First-principles data

Calculations on the band of the symmetric C-H stretch of CH3 bonded to Si (2 modes per cell) at the reacting site before the step O-H* + O-SiMe2(NMe2)* → (O)2SiMe2* + HNMe2 (earlier: SiMe2(NMe2)2 binds at O-H and loses NMe2 as HNMe2) on hydroxylated α-Al<sub>2</sub>O<sub>3</sub>(0001) with a bridging OH density of 15.3 nm⁻² (1.4 nm² supercell) with r2SCAN+rVV10 (remark: such values missed their lab check in r2SCAN+rVV10) yield a harmonic wave number of the lowest-energy mode in the band of 2997 1/cm and an upper end of the band's harmonic frequency range of 3004 1/cm.